| Crystal | Space group | Functional | Remark | Formation enthalpy [eV/atom] |
|---|---|---|---|---|
| LaAuO2 | R-3m | MACE-MPA-0 (machine-learned potential) | - | -2.3 |
| Ti4InC2P | P-6m2 | BLYP | - | -0.9 |
| HgAsP | R3m | RPA@r2SCAN | doubtful: it includes the strain energy of another functional's geometry | 0.0 |
| SrAg2PtGe | I4mm | SG4 | - | -0.3 |